First-principles data

At the SOGGA level, orthorhombic Sr<sub>2</sub>La<sub>2</sub>O<sub>5</sub>(001) [Cmce] (13.6 Å thick film) shows an ionization energy of 3.95 eV.

According to PET-OMat-S (machine-learned potential), the (101) surface of NaFeP [P4/nmm] (13.1 Å film) has a surface energy of 1.05 J/m2.

According to HSE, orthorhombic Cu<sub>2</sub>O<sub>3</sub>(010) [Fdd2] (11.9 Å thick film) has a calculated bandgap energy of 1.42 eV.

At the r2SCAN+rVV10 level, I<sub>Se</sub> in rhombohedral Ag<sub>3</sub>NO<sub>3</sub>Se [R3c] (sublattice concentration 1/4) shows a calculated width of the largest electronic gap close to E<sub>F</sub> of 0.959 eV and a calculated electronic gap between occupied and empty levels of 0.000 eV.

At the GGA-PBEsol level, orthorhombic ThPt<sub>2</sub>Si<sub>2</sub> [Fmmm] shows a Debye temperature (elastic) of 269.2 K.

According to HSE06+D3(BJ), a neutral S-site vacancy (site 5 of 8) in Ta2WVS8 [P3m1] (36-atom supercell, referenced to the pure elements) (remark: doubtful: it includes the strain energy of another functional's geometry) has a formation energy of 1.36 eV.

According to r²SCAN, neutral V<sub>O</sub> (next to 1 Fe) in tetragonal K<sub>2</sub>TiFeO<sub>6</sub> [P4mm] (pure-element reservoirs, 40-atom supercell) (remark: doubtful) has a formation energy of 1.01 eV.

At the vdW-DF-C09 level, As substituting for Se (next to 1 Nb and 2 Ti) in a sheet of Nb2TiSe6 (1 in 18) shows a density of states within about 0.4 eV of the Fermi energy of 0.494 states/eV per atom.

According to r²SCAN, neutral V<sub>Nb</sub> in tetragonal KBa<sub>3</sub>Nb<sub>4</sub>O<sub>12</sub> [P4/mmm] (calculated in a cell of 40 atoms) has a density of states within about 0.4 eV of the Fermi energy of 0.105 states/eV per atom.

At the GGA-PBEsol level, neutral H<sub>i</sub> in monoclinic Nb<sub>2</sub>IrSi<sub>2</sub> [C2/m] (pure-element reservoirs, 30-atom supercell) shows a formation energy of -0.06 eV.

According to rVV10, a sheet of ZrPt2S6 [C2/m] (1 layer) has an EA of 5.02 eV.

At the rVV10+SOC level, Gd<sub>Ta</sub> (site 2 of 2) in 6R-TaSe<sub>2</sub> [R3m] (sublattice concentration 1/8) shows a density of states within about 0.4 eV of the Fermi energy of 0.500 states/eV per atom, a total spin magnetic moment of the cell of 7.243 Bohr magnetons, a largest on-site spin moment of 6.743 Bohr magnetons and a maximum absolute m<sub>orb</sub> over all atomic sites of 0.023 Bohr magnetons.

At the r2SCAN+rVV10 level, a sheet of Hf2Zr2S5Te3 shows a WF of 5.15 eV.

At the r²SCAN level, tetragonal YScAgCu(110) [P4mm] (4.8 Å thick film) shows a WF of 3.32 eV.

At the vdW-DF2 level, Hg<sub>Ga</sub> (site 2 of 4) in monoclinic CdGa<sub>4</sub>P<sub>4</sub>S [Cm] (sublattice concentration 1/12) (remark: doubtful: it includes the strain energy of another functional's geometry) shows a ΔE<sub>sub</sub> of 1.92 eV.

At the r²SCAN level, Cd<sub>In</sub> in monoclinic InGa<sub>4</sub>AlP<sub>6</sub> [C2] (sublattice concentration 1/4) (remark: doubtful) shows a ΔE<sub>sub</sub> of 1.24 eV.

According to GGA-PBEsol, CuAgZnSnS4 [I-4] has an isotropic shear modulus μ (Hill approximation) of 24.07 GPa, a VRH Young's modulus of 65.06 GPa, an alloy formation enthalpy from the I-42m parent compounds Cu<sub>2</sub>ZnSnS<sub>4</sub> and Ag<sub>2</sub>ZnSnS<sub>4</sub> of 2.412 meV/atom, a Poisson's ratio (Voigt–Reuss–Hill average) of 0.352, a longitudinal acoustic velocity (polycrystalline average) of 4.666 km/s and a transverse acoustic velocity v<sub>T</sub> in polycrystalline form of 2.232 km/s.

At the GGA-PBEsol level, hexagonal Hf<sub>4</sub>GaGeC<sub>2</sub> [P-6m2] shows a density of states within about 0.4 eV of the Fermi energy of 0.313 states/eV per atom.

At the r²SCAN level, the (11-20) surface of La2Ni3Ge [P-6m2] (4.1 Å film) shows a calculated bandgap energy of 0.00 eV.

According to LDA, S<sub>O</sub> in tetragonal Fr<sub>2</sub>WOCl<sub>5</sub> [I4mm] (sublattice concentration 1/4) (remark: doubtful: it includes the strain energy of another functional's geometry) has a ΔE<sub>sub</sub> of 2.65 eV.

At the HSE level, neutral Mo<sub>Nb</sub> (next to 4 Mo and 4 Nb) in cubic Nb<sub>2</sub>VMo [F-43m] (calculated in a cell of 32 atoms) shows a density of states within about 0.4 eV of the Fermi energy of 0.940 states/eV per atom.

At the rVV10 level, cubic MgZrPd<sub>2</sub>(110) [Fm-3m] (4.6 Å thick film) (remark: doubtful: it includes the strain energy of another functional's geometry) shows a surface energy of 1.46 J/m2.

At the r²SCAN level, TaCo2Al [Fm-3m] shows an a of 5.921 Å, a ρ<sub>calc</sub> of 10.43 g/cc, an average distance from each atom to its closest neighbor of 2.564 Å and a minimum nearest-neighbour distance of 2.564 Å. As measured, it has a = 5.927 Å (L2_1 (Heusler)).

At the HSE level, monoclinic WNbVCrC<sub>3</sub> [Pm] shows a volume per atom of 10.4 Å³/atom.